Within PW6B95-D3(BJ)//ωB97X-D3(BJ), the gas-phase insertion MoCp2Cl2 + SiF2 → Mo(SiClF2)Cp2Cl (remark: the same calculation in ωB97M-V missed its lab check on activation energies; spin-contaminated) is found to have an activation enthalpy at 298 K relative to the separated reactants on the singlet surface of 14.8 kJ mol⁻¹.
Within ωB97X-D3(BJ), the product complex of the gas-phase ligand exchange Ni(CH2CHCH2)Cp + SiCl4 → NiCpCl + SiCl3CH2CHCH2 (singlet spin state) is found to have a Si–C distance (bond formed in the reaction) of 1.85 Å and a Mayer bond order of the Si–C bond formed in the reaction of 1.11.
Within HSE06 on r²SCAN geometries, ZnSe (F-43m) with Na on 6.25% of the Zn sites (1.4×10²¹ cm⁻³) (periodic array of neutral dopants, at the undoped r2SCAN lattice, no spin-orbit coupling) (remark: not checked against measurements) is found to have a height of the valence-band maximum (VBM) above the Fermi energy of 0.198 eV and a depth of E$_F$ below the CB edge of 2.661 eV.
interstitial hydrogen near the interface between amorphous Al$_2$O$_3$ and the underlying amorphous SiO$_2$ (host a-Al$_2$O$_3$, depth from interface 1: 2.6 Å, bonded neighbors: 1 O at q = +1, 2 Al at q = -1) was studied in HISS (remark: one site in one model; a metastable level in HSE06; includes a wider rearrangement of the stack; the H stays a proton, with its electrons on the stack's own atoms; the same calculation in HSE06 missed its lab check), where its defect level (+1/0) above E$_V$ of a-Al$_2$O$_3$ equals 5.59 eV.
Within PBEsol on r²SCAN+rVV10 geometries, a free-standing (110)-cut membrane of rutile-structured TiO$_2$ (P42/mnm) comprising 6 cationic layers (2×1, no adsorbates, 2 Y_Ti + 1 V_O / 38 Å², dopants in the outermost cation layer) (remark: the same calculation in r2SCAN+rVV10 missed its lab check; includes a lasting rearrangement of the host) is found to have a dopant segregation energy E$_{seg}$ referenced to the film's middle layers (negative when segregation is favoured) of -0.338 eV per Y.
Within rev-vdW-DF2//r²SCAN+rVV10, the reaction 1/2 F2(g) → F(surface) on gold (111) surface, bare before adsorption, with 6.9 × 10¹⁴ F atoms/cm² adsorbed (0.87 nm^2 surface supercell) (remark: r2SCAN+rVV10 missed its lab check; a rebuilt layer, which a real surface needn't reach) is found to have an avg. reaction energy, zero to current coverage of -1.65 eV and an average reaction energy from 4.6 per nm² to this coverage of -1.60 eV.
the reaction Mo(CH2CHCH2)Cp(CO)2(g) + 7 N2H4(g) → Mo(s) + CH3CHCH2(g) + 5 HCN(g) + 2 CO(g) + 9 NH3(g) was studied in ωB97M(2) with measured sublimation enthalpies (remark: the same calculation in ωB97M-V missed its lab check), where its reaction enthalpy ΔH at T = 298 K equals -4.59 eV.
Within ωB97M-V//r²SCAN+rVV10, the etch step SOCl2(g) → 2 Cl (each on 1 W) + SO (on 1 O) (SOCl2 breaking its S-Cl bond) on clean m-WO$_3$(001) (1.08 nm^2 surface supercell) (remark: not checked against measurements) is found to have an E$_{ads}$ before reaction (negative = bound) of -0.66 eV and an energy of the product relative to the separated reactants of -0.46 eV.
Within DFT (r2SCAN), Bi migration by the vacancy mechanism in VN [P-6m2] (on V's site, paired with a vacancy of V) (remark: not checked against measurements; a structure wasn't relaxed in its final electronic state; activation energies built on it missed their lab check) is found to have a barrier to migration parallel to the (001) plane of 3.02 eV, an E$_m$ (3D), upper bound of 3.41 eV and an energy of the highest solute–vacancy exchange transition state above the lowest-energy solute–vacancy pair of 1.47 eV.
The Mg-C pair ($\mathrm{Mg_{B}}$–$\mathrm{C_{N}}$) in c-boron nitride (charge 0, C3v symmetry, atom: the defect's C, with 3 B and 1 Mg as neighbours) was studied in DFT (r2SCAN), where its highest single-atom vibrational wavenumber with all other atoms frozen equals 938 cm⁻¹, its middle principal Einstein frequency of the atom with the rest of the lattice held fixed equals 919 cm⁻¹ and its ν̃_E (softest axis, all other atoms fixed) equals 888 cm⁻¹.
Within r²SCAN+rVV10, the band of the antisymmetric Hf-O stretch of O bonded to three Hf (mixed with the antisymmetric Hf-O stretch of O bonded to two Hf; skeletal bend at Hf bonded to seven O; one mode per cell) at the reacting site after the step (O)2HfCl2* + H2O → (O)2HfCl(OH)* + HCl (earlier: HfCl4 binds at O-H and loses Cl as HCl, then the grafted group loses Cl as HCl to another O-H) on hydroxylated monoclinic HfO$_2$(-111) with terminal and bridging OH densities of 2.3 and 2.3 nm⁻² respectively (supercell cross-section 1.3 nm²) (remark: such values missed their lab check in r2SCAN+rVV10; the product may have lower forms) is found to have a vibrational frequency in the harmonic approximation of 846 cm⁻¹ and a harmonic band position after H → D exchange of 839 cm⁻¹.
Within DFT (r2SCAN), an O atom (bonded to 2 Ga and 1 Zn; 3.31 Å from the defect) at interstitial H (charge -1; as H on metal; nearest metals Zn at 1.6 Å, Zn at 1.7 Å, Zn at 2.8 Å, Zn at 2.8 Å and Ga at 2.9 Å) in amorphous In-Ga-Zn oxide (In:Ga:Zn = 1:3:6) (remark: not checked against measurements; a learned potential made the glass; usually not the lowest form at this charge; includes a lasting rearrangement of the glass; without the cell's charged background, about 0.2 eV higher per unit of positive charge; with the core hole its sign may differ) is found to have an initial-state chemical shift of the O 1s binding energy from its mean in the defect-free film of -0.23 eV and a ΔE$_B$(O 1s, initial state) with respect to the same site in the defect-free cell of -0.07 eV.
Within optB88-vdW//rev-vdW-DF2, the reaction HCOOH* → CHOH* + O* on Rh(211) precovered with 1.7 (MeCp) per nm² (1.78 nm² cell) (remark: the same calculation in rev-vdW-DF2 missed its lab check on clean surfaces' barriers; the layer has a lower arrangement that the search missed; any barrier to entering the layer is left out) is found to have an E$_{TS}$ − E(gas-phase reactant) of -0.23 eV.
An In atom (bonded to 5 O; to 6 O without the defect; 3.66 Å from the defect) at an O vacancy (charge 0; the missing O was bonded to 3 In and 1 Zn; nearest metals In at 1.6 Å, Zn at 1.8 Å, In at 2.0 Å, In at 2.9 Å and In at 3.7 Å) in amorphous In-Zn oxide (In:Zn = 2:1) was studied in DFT (r2SCAN) (remark: not checked against measurements; a learned potential made the glass; includes a lasting rearrangement of the glass; with the core hole its sign may differ), where its initial-state chemical shift of the In 1s binding energy from its mean in the defect-free film equals 0.10 eV and its ΔE$_B$(In 1s, initial state) with respect to the same site in the defect-free cell equals -0.08 eV.
Within TASK on r²SCAN geometries, heavily Bi-doped In$_2$O$_3$ (Ia-3) with 1.56% substitution on the In sublattice (4.8×10²⁰ cm⁻³) (ordered neutral dopants, site CN = 6 (O neighbors), undoped-host lattice (r2SCAN), site sym. -3, w/o SOC) (remark: not checked against measurements; another form is close in energy, and other methods may prefer it) is found to have a shift with doping of the lowest-lying state of the split conduction band minimum (CBM) of -1.638 eV, a lowest-sublevel spectral weight of the split conduction band minimum (CBM) of 13 %, a doping-induced shift of the second-lowest level of the split conduction band edge of 0.165 eV and a spectral weight (split conduction band edge, 2nd-lowest level) of 86 %.
Within LAK on r²SCAN geometries, heavily doped ZnSe (F-43m) with 1.56% substitution of Se by N ([N] = 3.4×10²⁰ cm⁻³) (neutral dopants in a periodic supercell, undoped r2SCAN lattice parameters, without SOC) (remark: not checked against measurements) is found to have a calculated E$_g$ (undoped host) of 2.322 eV.